First-principles data

wurtzite zinc monoxide (space group #186), aluminum–copper complex (Al_Zn–Cu_Zn), charge +1, spin 1/2, about Cs symmetry, nucleus: Zn with 4 O at 1.97 to 1.99 Å, 3.18 Å from the atom with the most spin, mean of 2 alike; hybrid DFT (HSE06) (remark: the isotropic part lacks core polarization); isotropic hyperfine coupling constant of ⁶⁷Zn: -1.62 MHz; axial component (A∥ − A_iso)/2 of the ⁶⁷Zn hyperfine tensor: -0.18 MHz